First-principles data

Co3PdSi8 (space group Cmmm, No. 65), under an applied pressure of 4 GPa / DFT (PBE) / DOS within ~0.4 eV of E_F 0.280 states/eV per atom